Computed values

Task: estimate the transition-state theory on RPBE with r²SCAN+rVV10's prefactor result for an Ag adatom on Ta(100) (remark: the same calculation in r2SCAN+rVV10 missed its lab check on barriers).
Answer: jump rate per path along the easiest diffusion direction at 25 °C 910000 s⁻¹, jump rate per path along the easiest diffusion direction at 100 °C 1.7e+07 s⁻¹, jump rate per path along the easiest diffusion direction at 250 °C 4.6e+08 s⁻¹ and jump rate per path along the easiest diffusion direction at 400 °C 2.9e+09 s⁻¹

Task: estimate the transition-state theory on r²SCAN+rVV10 with PBEsol's prefactor result for a Ta adatom on Zr(0001) (remark: this method missed its lab check on barriers; the slab's magnetism may be an artefact).
Answer: jump rate per path along the easiest diffusion direction at 25 °C 1.2e+10 s⁻¹ and jump rate per path along the easiest diffusion direction at 100 °C 3.1e+10 s⁻¹

Q: What does transition-state theory on rev-vdW-DF2 with r²SCAN+rVV10's prefactor give for a single Ge adatom on bare NiAl(110) (remark: the same calculation in r2SCAN+rVV10 missed its lab check on barriers)?
A: The jump rate per path along the easiest diffusion direction at 25 °C is 6.5e+06 s⁻¹, the jump rate per path along the easiest diffusion direction at 100 °C is 9.3e+07 s⁻¹, the jump rate per path along the easiest diffusion direction at 250 °C is 1.9e+09 s⁻¹ and the jump rate per path along the easiest diffusion direction at 400 °C is 1e+10 s⁻¹.

Q: What does transition-state theory on r²SCAN+rVV10 give for a single Zn adatom on Ru(0001), with a full layer of H in fcc hollows (remark: this method missed its lab check on barriers)?
A: The jump rate per path along the easiest diffusion direction at 25 °C is 6.7e+08 s⁻¹, the jump rate per path along the easiest diffusion direction at 100 °C is 4.3e+09 s⁻¹, the jump rate per path along the easiest diffusion direction at 250 °C is 3.6e+10 s⁻¹ and the jump rate per path along the easiest diffusion direction at 400 °C is 1.2e+11 s⁻¹.